[harmonic transition-state theory on rev-vdW-DF2] dissociation of adsorbed SiCl3 into adsorbed SiCl2 and Cl on the Co/Si-terminated CoSi2(110) surface (remark: this method missed its lab check on barriers): base-10 logarithm of the forward reaction rate constant in s⁻¹ at 200 °C = 10.9, base-10 logarithm of the forward reaction rate constant in s⁻¹ at 300 °C = 11.2, base-10 logarithm of the forward reaction rate constant in s⁻¹ at 400 °C = 11.4, log10 of the backward rate constant in site⁻¹ s⁻¹ at 300 °C and unit coverages = 11.0
[harmonic transition-state theory on RPBE//rev-vdW-DF2] CH2CH2CHC* → CHCH2CHC* + H* on Ru(0001): base-10 logarithm of the forward reaction rate constant in s⁻¹ at 200 °C = 9.5, base-10 logarithm of the forward reaction rate constant in s⁻¹ at 300 °C = 10.1, base-10 logarithm of the forward reaction rate constant in s⁻¹ at 400 °C = 10.6, log10 of the backward rate constant in site⁻¹ s⁻¹ at 300 °C and unit coverages = 6.9
[harmonic transition-state theory on RPBE//rev-vdW-DF2] MoO2Cl2* → MoO2Cl* + Cl* on Mo(111) (remark: the barrier may be too low, as DFT didn't follow the whole path; it probably has a faster way to split): base-10 logarithm of the forward reaction rate constant in s⁻¹ at 200 °C = 13.0, base-10 logarithm of the forward reaction rate constant in s⁻¹ at 300 °C = 13.1, base-10 logarithm of the forward reaction rate constant in s⁻¹ at 400 °C = 13.1, log10 of the backward rate constant in site⁻¹ s⁻¹ at 300 °C and unit coverages = 5.9, log10 of the probability of reaction per surface impingement from the gas at 300 °C = 0.0
[harmonic transition-state theory on r2SCAN+rVV10//rev-vdW-DF2] the reaction SiF2* → SiF* + F* on Si-terminated C54-TiSi2(111) (remark: the same calculation in rev-vdW-DF2 missed its lab check on barriers; the surface itself rearranges): base-10 logarithm of the forward reaction rate constant in s⁻¹ at 200 °C = 1.5, base-10 logarithm of the forward reaction rate constant in s⁻¹ at 300 °C = 3.3, base-10 logarithm of the forward reaction rate constant in s⁻¹ at 400 °C = 4.6, log10 of the backward rate constant in site⁻¹ s⁻¹ at 300 °C and unit coverages = 8.3, log10 of the probability of reaction per surface impingement from the gas at 300 °C = 0.0
[harmonic transition-state theory on RPBE//rev-vdW-DF2] reaction chain-C6* → CCCC* + C2* on Si-terminated tetragonal WSi2(112), chain-C6: a chain of bare carbon atoms: base-10 logarithm of the forward reaction rate constant in s⁻¹ at 200 °C = -9.2, base-10 logarithm of the forward reaction rate constant in s⁻¹ at 300 °C = -5.0, base-10 logarithm of the forward reaction rate constant in s⁻¹ at 400 °C = -2.1, log10 of the backward rate constant in site⁻¹ s⁻¹ at 300 °C and unit coverages = 4.2
[harmonic transition-state theory on r2SCAN+rVV10//rev-vdW-DF2] the reaction NO* → N* + O* on Ni/Si-terminated NiSi(111) (remark: the same calculation in rev-vdW-DF2 missed its lab check on barriers): base-10 logarithm of the forward reaction rate constant in s⁻¹ at 200 °C = 11.0, base-10 logarithm of the forward reaction rate constant in s⁻¹ at 300 °C = 11.4, base-10 logarithm of the forward reaction rate constant in s⁻¹ at 400 °C = 11.7, log10 of the backward rate constant in site⁻¹ s⁻¹ at 300 °C and unit coverages = -12.6
[harmonic transition-state theory on r2SCAN+rVV10//rev-vdW-DF2] AlH3(N(CH3)3)* → AlH3* + N(CH3)3* on the Rh(111) surface (remark: the same calculation in rev-vdW-DF2 missed its lab check on barriers; it probably has a faster way to split; the slab's lower magnetic state isn't used): base-10 logarithm of the forward reaction rate constant in s⁻¹ at 200 °C = -2.9, base-10 logarithm of the forward reaction rate constant in s⁻¹ at 300 °C = -0.1, base-10 logarithm of the forward reaction rate constant in s⁻¹ at 400 °C = 1.9, log10 of the backward rate constant in site⁻¹ s⁻¹ at 300 °C and unit coverages = 3.0, log10 of the probability of reaction per surface impingement from the gas at 300 °C = 0.0
[harmonic transition-state theory on rev-vdW-DF2] the reaction CH2C(O)CHC(O)O* → CH2C(CH)O* + CO2* on Cu(111) (remark: this method missed its lab check on barriers): base-10 logarithm of the forward reaction rate constant in s⁻¹ at 200 °C = 3.3, base-10 logarithm of the forward reaction rate constant in s⁻¹ at 300 °C = 5.2, base-10 logarithm of the forward reaction rate constant in s⁻¹ at 400 °C = 6.6, log10 of the backward rate constant in site⁻¹ s⁻¹ at 300 °C and unit coverages = 8.2
[harmonic transition-state theory on r2SCAN+rVV10//rev-vdW-DF2] the reaction Si3H8* + I* → SiH3SiH2SiH2* + HI* on Si-terminated TaSi2(10-12) (remark: the same calculation in rev-vdW-DF2 missed its lab check on barriers; the surface itself rearranges; only an estimate, as no saddle converged): log10 of the site-normalized forward rate constant in s⁻¹ at unit coverages, 200 °C = 3.0, log10 of the site-normalized forward rate constant in s⁻¹ at unit coverages, 300 °C = 4.6, log10 of the site-normalized forward rate constant in s⁻¹ at unit coverages, 400 °C = 5.7
[harmonic transition-state theory on r2SCAN+rVV10//rev-vdW-DF2] Al(CH3)2Cl + TaF5 → Al(CH3)2ClF + TaF4 reaction with all species adsorbed on Al-terminated Al3Ta(110) (remark: the same calculation in rev-vdW-DF2 missed its lab check on barriers; further bonds break past the saddle): log10 of the site-normalized forward rate constant in s⁻¹ at unit coverages, 200 °C = 9.5, log10 of the site-normalized forward rate constant in s⁻¹ at unit coverages, 300 °C = 10.0, log10 of the site-normalized forward rate constant in s⁻¹ at unit coverages, 400 °C = 10.4, log10 of the backward rate constant in site⁻¹ s⁻¹ at 300 °C and unit coverages = 6.7
[harmonic transition-state theory on optB88-vdW//rev-vdW-DF2] elementary step TiF2(ads) + H(ads) → TiF(ads) + HF(ads) on the Al-terminated (110) surface of Al3Ti (remark: the same calculation in rev-vdW-DF2 missed its lab check on barriers; the saddle is only one stage's, and another may be higher; DFT didn't follow the whole path): log10 of the site-normalized forward rate constant in s⁻¹ at unit coverages, 200 °C = -10.7, log10 of the site-normalized forward rate constant in s⁻¹ at unit coverages, 300 °C = -6.3, log10 of the site-normalized forward rate constant in s⁻¹ at unit coverages, 400 °C = -3.2, log10 of the backward rate constant in site⁻¹ s⁻¹ at 300 °C and unit coverages = 10.4
[harmonic transition-state theory on r2SCAN+rVV10//rev-vdW-DF2] the reaction AlH3Cl* → AlH2Cl* + H* on Al-terminated θ-CuAl2(001) (remark: the same calculation in rev-vdW-DF2 missed its lab check on barriers): base-10 logarithm of the forward reaction rate constant in s⁻¹ at 200 °C = 7.5, base-10 logarithm of the forward reaction rate constant in s⁻¹ at 300 °C = 8.7, base-10 logarithm of the forward reaction rate constant in s⁻¹ at 400 °C = 9.5, log10 of the backward rate constant in site⁻¹ s⁻¹ at 300 °C and unit coverages = 10.7